According to HSEsol, the (110) surface of Ti2MoAu [P4/mmm] (9.1 Å film) has a density of states N(E) averaged over approximately EF ± 0.2 eV of 0.512 states/eV per atom. At the DFT-LDA level, a slab model of the (110) surface of CoPt5 (about 8 Å thick ({100} on the underlying cubic axes)) shows a density of states N(E) averaged over approximately EF ± 0.2 eV of 1.439 states/eV per atom, a spin polarisation near the Fermi level of -9.73 % and a max. atomic spin moment ms of 1.938 Bohr magnetons. According to MGGAC, Ga3NAsSb [Cm] has a density of states N(E) averaged over approximately EF ± 0.2 eV of 0.069 states/eV per atom. At the OFR2 level, the Hf2Ti2N3(0 0 1) surface [C2/m, monoclinic] (15.2 Å film) shows a density of states N(E) averaged over approximately EF ± 0.2 eV of 0.542 states/eV per atom. According to r2SCAN meta-GGA, the Ta8Nb3(1 1 0) surface [C2/m, monoclinic] (8.9 Å film) has a density of states N(E) averaged over approximately EF ± 0.2 eV of 1.118 states/eV per atom. According to r2SCAN+D3(BJ)-ATM+SOC, LaTi2Rh2 [I4/mmm] has a density of states N(E) averaged over approximately EF ± 0.2 eV of 0.901 states/eV per atom. At the GGA-PBEsol level, HfMoAs [P-62m, hexagonal] shows a density of states N(E) averaged over approximately EF ± 0.2 eV of 0.382 states/eV per atom, a VRH shear modulus G of 108.1 GPa, a Hill-averaged Young's modulus of 274.9 GPa, an elastic stiffness c11 of 337.8 GPa, an elastic stiffness c12 of 146.9 GPa and an elastic stiffness c13 of 131.9 GPa. According to r2SCAN+SOC, ScZrP2 [R-3m, rhombohedral] has a density of states N(E) averaged over approximately EF ± 0.2 eV of 0.373 states/eV per atom and an average band velocity magnitude at EF of 6.439 10⁵ m/s. At the HSE06 hybrid DFT level, the Ag3TeS3(0 0 1) surface [P21/m, monoclinic] (8.1 Å film) shows a density of states N(E) averaged over approximately EF ± 0.2 eV of 0.221 states/eV per atom. At the DFT-LDA level, the (110) surface of Pd8In [I4/mmm] (5.9 Å film) shows a density of states N(E) averaged over approximately EF ± 0.2 eV of 1.403 states/eV per atom. At the r2SCAN meta-GGA level, the RuSn4(1 1 0) surface [Ccce, orthorhombic] (8.2 Å film) (remark: doubtful: the cells may differ in a second way, such as a distortion that only some of them made, so their differences needn't come from the stated change) shows a density of states N(E) averaged over approximately EF ± 0.2 eV of 0.637 states/eV per atom. According to TASK, a slab model of the (0001) surface of MgGa2 (about 10 Å thick, with Sn for the outermost Ga) has a density of states N(E) averaged over approximately EF ± 0.2 eV of 0.244 states/eV per atom.